MgCdZn3Te5 in R3m, (11-20) surface, 6.6 Å film
functional: PBEsol
electron affinity: 3.68 eV

In4S2Se3Te in Pm, ultrathin sheet, 1 layer
functional: rVV10
remark: doubtful
electron affinity: 5.67 eV

CsPb2Cl5 in Immm, (100) surface, 4.3 Å film
functional: r2SCAN+rVV10
electron affinity: 2.39 eV

LuAgTe2 in P-421m, (001) surface, 9.2 Å film
functional: AM05
electron affinity: 3.47 eV

Al4AsSb3 in P3m1, (11-20) surface, 10.6 Å film
functional: LDA
electron affinity: 3.93 eV

YMoN3 in P21/m, (110) surface, 8.9 Å film
functional: r2SCAN+rVV10
electron affinity: 3.92 eV

Si4CGe3 in I-42m, (100) surface, 13.1 Å film
functional: SG4
electron affinity: 4.67 eV

MnPt3O8, ultrathin sheet
functional: LDA+U
electron affinity: 6.12 eV